Calculated properties

With PBEsol, we obtain for a (010)-oriented CdPb3SSe3 surface [Cm] (6.3 Å film) an E_surf of 0.47 J m-2. With HSE03, we obtain for the (001) surface of Nb2V2C3 [C2/m] (5.0 Å film) an E_vac − E_F of 3.97 eV.